Computed values

orthorhombic ordered Pt2Si0.5Ge0.5 (Cmmm, orthorhombic), neutral antisite platinum on the silicon sublattice (PtSi), 24-atom cell
functional: PBE
DOS near EF (about ±0.4 eV): 0.395 states/eV per atom

(1 0 0) tetragonal Bi2Pt surface (I4/mmm, tetragonal), 10.2 Å film
functional: PBE
DOS near EF (about ±0.2 eV): 0.280 states/eV per atom

monoclinic GeNiRuSi (P2_1, monoclinic)
functional: AM05
remark: doubtful: it includes the strain energy of another functional's geometry
E_form: -0.5 eV/atom

orthorhombic ordered Ga0.8Al0.2P (Imm2, orthorhombic)
functional: PBEsol
orientationally averaged effective hole mass (harmonic average): 0.225 mₑ

Bi5SbSe9, freestanding sheet
functional: HSE06
remark: doubtful
E_vac − E_VBM: 6.2 eV

monoclinic ordered Sb2Se0.5Te2.5 (Cm, monoclinic)
functional: MACE-MPA-0 (machine-learned potential)
E_form: -0.2 eV/atom

SnSbPS6 (R3), Ga substituting for Sn, 1 in 4
functional: PBE+D3(BJ)
unit-cell parameter a: 6.185 angstrom
c: 19.54 angstrom
mean dopant–neighbour distance over the 6 closest atoms: 2.513 angstrom
ΔV/V (per-atom volumes): -2.108 %

GaAl7As8 (C2/m), neutral Al interstitial, 32-atom cell
functional: PBEsol
DOS near EF (about ±0.4 eV): 0.209 states/eV per atom

WMoPt3Al7 (P312)
functional: PBE
E_form: -0.4 eV/atom

trigonal Ge2S5Sc2 (P-3m1, trigonal), freestanding sheet, 2 layers
functional: r2SCAN
E_vac − E_VBM: 6.1 eV

HfVO4 (Cmmm)
functional: PBEsol
unit-cell parameter a: 6.527 angstrom
lattice parameter b: 6.589 angstrom
c: 3.081 angstrom
density: 7.356 g/cc
average distance from each atom to its closest neighbor: 1.951 angstrom
shortest nearest-neighbor distance: 1.911 angstrom

GaAlN2 (Pmn21), O substituting for N (next to 1 Al and 3 Ga), 1 in 16
functional: MACE-MPA-0+D3(BJ) (machine-learned potential)
energy of substitution: -1.8 eV